DFT results

Compound	System	Functional	Remark	Result
yttrium aluminum garnet (Y$_3$Al$_5$O$_{12}$)	point defect Ni$_{Y}$	DD-RSH-CAM	a further charge may be stable; the carriers may be the host's own; a charge may not be stable; this method missed its lab check	highest stable charge 2 e
film of Hf$_{0.5}$Zr$_{0.5}$O$_2$ on SiO$_2$-covered Si(001)	Si atom (bonded to 1 O at 1.65 Å and 3 Si at 2.37 to 2.49 Å; 1.3 Å from the defect's centre; 0.4 Å into the Si from the Si/SiO2 interface at the channel's upper face) at an O vacancy (charge 0; 0.1 Å into the amorphous SiO2 from the Si/SiO2 interface at the channel's upper face) in a stack	DFT-HSE06	one small model of the interface	intrinsic-atomic-orbital (IAO) charge of Si (ground state) 0.56 e
amorphous SrTiO3	reaction Ti-O + HCl → Ti-Cl + H-O of one molecule with one Ti-O bond, at one 1.8 Å bond picked for a low transition state, with the attacked Ti bonded to 5 O, and the leaving O to 2 Ti and 1 Sr at angles of 95° and 143° to the bond	PBE0-D3(BJ) on r2SCAN+rVV10 geometries	the same calculation in r2SCAN+rVV10 missed its lab check on reaction energies; a learned potential made the glass; other bonds change too; the search is unsure in glasses with a metal; the molecule falls apart with no barrier; the attacked bond doesn't fully break	reaction energy (from the free gas and the empty glass, negative if favourable) -1.48 eV
diffusion of Re along the Σ3 (112) symmetric tilt grain boundary with a [1$\bar{1}$0] tilt axis in bcc W	-	DFT-r2SCAN	this method missed its lab check	migration barrier of the pair of substitutional Re and a vacancy on W sites (along [1-10]) 1.90 eV; migration barrier of the pair of substitutional Re and a vacancy on W sites (along [11-1]) 1.71 eV